Simulation summary

formula; space group; case; experimental value; functional; remark; result
CsFe2As2; I4/mmm, tetragonal; -; -; DFT-r2SCAN; -; net magnetization 0.0 μ_B/atom
Ag2CuRuO4; P2/m, monoclinic; -; -; r²SCANh; -; computed band gap Eg 1.2 eV
alpha-sodium disilicate; -; -; -; DFT-HSE06; -; net magnetization 0.0 μ_B/atom
SrCuScTe3; Cmcm, orthorhombic; -; -; r²SCAN+rVV10; -; "modulus of elasticity in shear 22 GPa; Young's modulus E 58 GPa"
HfTe4; P4/mcc; -; -; fully quasi-harmonic phonons in HSE06 (with r²SCAN's k-mesh correction); -; HSE06 fully quasi-harmonic mean linear CTE at room temperature 12.3 10⁻⁶/K
yttrium monocarbide; Fm-3m, cubic; -; -; DFT-r2SCAN; -; computed band gap Eg 0.0 eV
Ca3AlSb3; Pnma, orthorhombic; -; density = 4.14 g/cm³ (orthorhombic, calculated from X-ray cell); DFT-r2SCAN; -; "density 4.09 g/cc; formation energy with respect to competing phases -15 meV per atom; energy of cohesion 3.52 eV atom⁻¹"
Y4As3; R-3m, rhombohedral; (01-15) face; -; r²SCAN+rVV10; -; E_surf 1.0 J m-2
Zr2CN; R-3m; (10-14) surface; -; DFT-r2SCAN; -; E_surf 1.6 J m-2
RuTeSe; P2_13, cubic; -; -; Boltzmann equation in r²SCAN+rVV10; -; "relative coherence contribution to the lattice thermal conductivity at room temperature (BTE, r2SCAN) 1.02 %; lattice thermal conductivity anisotropy ratio κ_max/κ_min at room temperature (BTE, r2SCAN) 1.00; 300 K lattice thermal conductivity (LTC) in the lowest-κ direction from r2SCAN Boltzmann transport calculations 16.89 W/(m K); average phonon broadening relative to mode frequency at room temperature from the BTE with the r2SCAN functional 0.20 %; direction-averaged lattice thermal conductivity κL at room temperature from dispersion-corrected r2SCAN 16.89 W/(m K)"
BiSb3Te6; R3m; -; Bi0.5Sb1.5Te3 (alloy, R-3m): thermal conductivity = 1.42 W/(m K) (298 K, with 4 wt% excess Te and 1 wt% Se added, total conductivity); Boltzmann equation in r²SCAN+rVV10; -; "relative coherence contribution to the lattice thermal conductivity at room temperature (BTE, r2SCAN) 15.50 %; average phonon broadening relative to mode frequency at room temperature from the BTE with the r2SCAN functional 3.30 %; direction-averaged lattice contribution to the thermal conductivity at room temperature from Boltzmann transport theory at the r2SCAN level 1.25 W/(m K)"
zinc-blende magnesium selenide; -; -; -; DFT-r2SCAN; -; "maximum directional lattice thermal conductivity at room temperature from the Boltzmann transport equation with r2SCAN 26.86 W/(m K); r2SCAN gain in phonon thermal conductivity at room temperature with all elements monoisotopic 11.0 %"
LaTi2O5; Pmmn, orthorhombic; -; -; DFT-r2SCAN; -; net magnetization 0.0 μ_B/atom
MgHg4Te5; I-4; -; -; r²SCAN+rVV10; -; K0 42 GPa
barium superoxide; C2/c, monoclinic; (110) face; -; DFT-r2SCAN; -; E_surf 0.2 J m-2
Na2DyCl5; Pnma, orthorhombic; -; -; r²SCAN+rVV10; -; ΔHf -2.4 eV atom⁻¹
Mg2ScSbO6; R3; (10-14) surface; -; DFT-r2SCAN; may be polar; E_surf 1.8 J m-2
AgZn3InS5; P1, triclinic; -; -; DFT-r2SCAN; -; net magnetization 0.0 μ_B/atom
TiGeO3; R-3, rhombohedral; -; -; DFT-r2SCAN; -; mean atomic volume 15 Å³ per atom
monoclinic Gd2MoO6; -; -; -; Meep, on r²SCAN+U with the gap of HSE06; -; "wire grid polarizer contrast ratio at 193 nm 24.7 dB; transmittance of the wire-grid polariser at a wavelength of 193 nm 32 %"
Ag2ZnSiS4; I-4; -; Ag2ZnSiS4 (Pc): optical gap = 3.28 eV; DFT-r2SCAN; -; computed minimum direct energy gap 2.28 eV
Sc4NiRh; I422, tetragonal; -; -; Meep, on r²SCAN; -; "wire grid polarizer contrast ratio at 365 nm 27.6 dB; transmittance of the wire-grid polariser at a wavelength of 365 nm 65 %"
La4Zn2O; I4/mmm, tetragonal; (001) face; -; DFT-r2SCAN; -; work function Φ 2.1 eV
15R-zinc sulfide; R3m, rhombohedral; -; "ZnS (phase not stated): thermal conductivity = 0.26 W/(cm K) (300 K); ZnS (wurtzite, P63mc): thermal conductivity = 27 W/(m K) (in the basal plane)"; r²SCAN+rVV10; -; "a-axis lattice thermal conductivity at room temperature (r2SCAN, phonon BTE) 34.90 W/(m K); lattice thermal cond. κ_latt ∥ b (T = 300 K, r2SCAN, Boltzmann eq.) 34.90 W/(m K); lattice contribution to the c-axis thermal conductivity at room temperature from Boltzmann transport theory at the r2SCAN level 34.39 W/(m K); Λ at κ_cum/κL = 0.5 (r2SCAN phonon BTE, 300 K) 337.1 nm; average LTC at room temperature excluding isotope scattering, from r2SCAN Boltzmann transport calculations 38.90 W/(m K); four-phonon contribution to the total scattering rate of heat-carrying phonons at room temperature (BTE, r2SCAN) 24.0 %"